Simulation summary

Compound & Case & Functional & Remark & Mo 3d5/2 binding energy (referenced to the Fermi level, calibrated to one measured line) [eV] & Mo 3d5/2 BE shift from the substrate signal [eV] & Mo 3d5/2 initial-state shift vs. the substrate line [eV] & Mo 3d5/2 XPS shift due to final-state effects, measured from the substrate's own peak [eV] \\
\hline
O(2×1)/Mo(110) with threefold-hollow adsorption at θ_O = 0.5 & surface Mo atom (bonded to O and 10 Mo, and to C of the adsorbate; 1.1 Å below the adsorbate-free surface's top heavy atom) beside reacted Hf(MeCp)2Me(OMe) (split into C13H17HfO (on Mo and O) and CH3 (on Mo)), adsorbed at an areal density of 0.55/nm² & r2SCAN ΔSCF on r2SCAN+rVV10 geometries & its lab check passed, but had no case like this; other products may be lower & 228.13 & 0.24 & 0.34 & -0.10 \\